Calculations on orthorhombic Au$_6$Ag$_5$In [Immm, orthorhombic] with DFT (r2SCAN) yield a theoretical band gap of 0.00 eV.
Calculations on the (100) surface of Mg2Cd3STe4 [Imm2] (6.7 Å film) with PBEsol+D3(BJ) yield a theoretical band gap of 2.11 eV.
Calculations on the tetragonal Ta$_2$VFe (1 1 0) surface [P4/mmm, tetragonal] (4.3 Å thick film) with DFT (r2SCAN) yield a theoretical band gap of 0.00 eV.
With HSE06+D3(BJ), we obtain for a two-dimensional (2D) nanosheet of orthorhombic WReSSe$_3$ [Pmn2$_1$, orthorhombic] (2-layer) a theoretical band gap of 0.00 eV.
Calculations on a two-dimensional (2D) nanosheet of rhombohedral As$_3$Se$_4$ [R-3m, rhombohedral] (2-layer) with HISS yield a theoretical band gap of 0.00 eV.
With hybrid DFT (HSE06), we obtain for the (001) surface of La8PdSn2 [C2/m] (12.9 Å film) a theoretical band gap of 0.00 eV.
With vdW-DF3-opt1, we obtain for CaLa2Cu2O6 [I4/mmm] a theoretical band gap of 0.00 eV.
Calculations on the orthorhombic HfCrSi (0 0 1) surface [Pnma, orthorhombic] (11.7 Å thick film) with DFT (r2SCAN) yield a theoretical band gap of 0.00 eV.
Calculations on the cubic Co$_3$Al (1 1 0) surface [Fm-3m, cubic] (5.9 Å thick film) with PBEsol+DMFT yield a theoretical band gap of 0.00 eV.
With optB88-vdW, we obtain for the tetragonal Mg$_5$In$_2$Ga (1 0 0) surface [I4/mmm, tetragonal] (8.9 Å thick film) a theoretical band gap of 0.00 eV.
Calculations on the (11-20) surface of Hf2ZnC [R-3m] (8.1 Å film) with hybrid DFT (HSE06) yield a theoretical band gap of 0.00 eV.
With DFT (PBEsol), we obtain for the rhombohedral TiPd$_4$Al$_3$ (11-20) surface [R-3m, rhombohedral] (4.3 Å thick film) a theoretical band gap of 0.00 eV.